With r²SCAN, we obtain for B2 Cu1 Ir5 Mg2 (space group #127) a states at the Fermi level per eV per atom of its element (Ir 5d) of 0.50, a states at the Fermi level per eV per atom of its element (Cu 3d) of 0.35 and a states at the Fermi level per eV per atom of its element (B 2p) of 0.15.
With HSE, we obtain for Cs2 O5 Os1 (space group #42) a calculated least direct gap of 3.25 eV, a calculated band gap with spin-orbit coupling of 3.01 eV and a calculated least direct gap with spin-orbit coupling of 3.18 eV.